Computed values

[ωB97X-D3(BJ)] gaseous Se(OH)(OtBu)⁻, doublet, anion of: (tert-butoxo)(hydroxo)selenium: shortest Se-O distance (center to ligand) = 1.987 Å, longest Se-O distance (center to ligand) = 2.026 Å, O-Se-O angle = 160 degrees